Simulation summary

formula, system, method, remark, "binding energy of the Cu 2p3/2 photoemission line (zero at the Fermi level, calibrated using one measured line) [eV]", ΔBE(Cu 2p3/2) vs. the substrate peak [eV]
bare Cu(111), "surface Cu atom (bonded to 9 Cu, and to Cl of the adsorbate; 0.2 Å above the adsorbate-free surface's top heavy atom; one of 3 alike) beside intact adsorbed InCl3, coverage 1.14 per nm²", PBEsol ΔSCF on r²SCAN+rVV10 geometries, "its lab check passed, but had no case like this; at best metastable, as a reacted form is lower", 932.45, -0.36